First-principles data

We ran r²SCAN+rVV10 on a free-standing (101) slab of tetragonal (P42/nmc) HfO2 with 5 cation layers ((a, b, c) = (3.6, 3.6, 5.2) Å for indexing, bare slab in a (1 × 2) simulation cell) (remark: not checked against measurements; it may have no barrier to the lower form; only metastable) and found that its effective coordination number (ECoN) of cation layer 1, counted from the surface (average of the two surfaces) is 5.8, its effective coordination number (ECoN) of cation layer 2, counted from the surface (average of the two surfaces) is 6.9 and its effective coordination number (ECoN) of cation layer 3, counted from the surface (average of the two surfaces) is 6.8.